First-principles data

Within DFT-HSE06, CaPuCl6 (space group R-3) is found to have a calculated energy gap of 2.7 eV. Within DFT-r2SCAN, Rb2Ca2NpO6 (space group C2/m) is found to have an E(VB) − E(VB−1) in the spin channel of the valence-band maximum of 0.96 eV and a ΔE to VB top of opposite spin of 0.82 eV. ThHSI (space group R3m) was studied in r2SCAN+rVV10 shifted to the HSE06 gap, where its n_o(589 nm) equals 2.54 and its refractive index n_c at 589 nm equals 2.42. Within r2SCAN+SOC, MgCr2V2S8 (space group Imm2) is found to have a m_L(Cr) with spins along the a direction of -0.017 μB, a m_L(V) with spins along the a direction of -0.023 μB, a μ_orb of Cr (spins ∥ b) of -0.019 μB and a μ_orb of V (spins ∥ b) of -0.016 μB. Within DFT-r2SCAN, Pt8Cu2Sb (space group C2/m) is found to have an unsigned quadrupole coupling constant (QCC) of Sb of 97.4 MHz and a highest-frequency Sb NQR line of 27.9 MHz. PdSO3 (space group P21/m) was studied in DFT-HSE06, where its calculated energy gap equals 3.3 eV. Within DFT-r2SCAN, Er3Co2Ge4 (space group C2/m) is found to have a NN Co–Ge separation of 2.34 Å, a NN Er–Co separation of 2.85 Å and a NN Er–Ge separation of 2.93 Å. Cs2TlYF6 (space group Fm-3m) was studied in DFT-r2SCAN, where its principal EFG component V_zz at the Cs site equals 0.00 ×10²¹ V/m², its principal EFG component V_zz at the Tl site equals 0.00 ×10²¹ V/m², its principal EFG component V_zz at the Y site equals 0.00 ×10²¹ V/m², its principal EFG component V_zz at the F site equals 0.61 ×10²¹ V/m² and its EFG asymmetry (F) equals 0.00. Within DFT-r2SCAN, SmCu2Si2 (space group I4/mmm) is found to have a hyperbolic spectral bandwidth Δ(ħω) of 0.00 eV and an average imaginary part of the interband relative permittivity (800–2500 nm) of 16. Within r2SCAN+rVV10, Bi2Se2S (space group Pnma) is found to have an elastic shear modulus of 15.4 GPa, an elastic modulus (E) of 40.4 GPa, a lateral contraction ratio ν of 0.31, a density of 7.47 g/cm^3, a bulk modulus B of 33.7 GPa and an elastic anisotropy index Aᵁ of 4.4. CrNiRh4Ga2 (space group P4/mmm) was studied in DFT-r2SCAN, where its magnetic moment equals 0.6 μ_B/atom. Pd2SnSe3 (space group P-3m1) was studied in DFT-r2SCAN, where its occupation n_4d per Pd atom equals 9.0, its band center ε_4d − E_F of occupied Pd states equals -3.61 eV, its occupation n_5s per Sn atom equals 1.7, its band center ε_5s − E_F of occupied Sn states equals -6.81 eV, its occupation n_5p per Sn atom equals 2.0 and its occupation n_4p per Se atom equals 4.3. Within DFT-r2SCAN, Tl2(IO3)3 (space group P-1) is found to have an avg. Bader charge (Tl) of 1.07 e, an avg. Bader charge (I) of 2.69 e and an avg. Bader charge (O) of -1.14 e. The 193Ir Mössbauer effect in double perovskite Sr2GdIrO6 was studied in DFT-r2SCAN, where its δ(Ir) relative to metallic Ir equals -0.09 mm/s. Within DFT-r2SCAN, Sr3Pd3Al8 (space group Immm) is found to have a NN Pd–Al separation of 2.53 Å, a NN Sr–Pd separation of 3.15 Å and a NN Sr–Al separation of 3.28 Å. Within DFT-r2SCAN, Th2Al2C3 (space group Pnnm) is found to have a NN Al–C separation of 1.97 Å and a NN Th–C separation of 2.58 Å.